zinc-blende gallium(III) phosphide, S incorporated on the P sublattice next to N incorporated on the P sublattice, charge 0, spin 1/2, about Cs symmetry, nucleus: S with 4 Ga at 2.40 to 2.59 Å, part of the defect, 2.59 Å from the atom with the most spin / HSE (remark: this charge is never the stable one; the isotropic part lacks core polarization) / ³³S A-tensor eigenvalue with the smallest absolute value 82.6 MHz / ³³S principal hyperfine coupling constant of intermediate magnitude 85.1 MHz / largest-magnitude principal value of the ³³S hyperfine tensor 91.0 MHz
α-quartz silicon dioxide (P3₂21, no. 154), Zr incorporated on the Si sublattice next to S incorporated on the O sublattice, charge -1, spin 1/2, about C1 symmetry, nucleus: S with 1 Si at 2.02 Å and 1 Zr at 2.47 Å, part of the defect, 2.47 Å from the atom with the most spin / HSE (remark: the isotropic part lacks core polarization) / ³³S A-tensor eigenvalue with the smallest absolute value 6.05 MHz / ³³S principal hyperfine coupling constant of intermediate magnitude -8.09 MHz / largest-magnitude principal value of the ³³S hyperfine tensor -8.50 MHz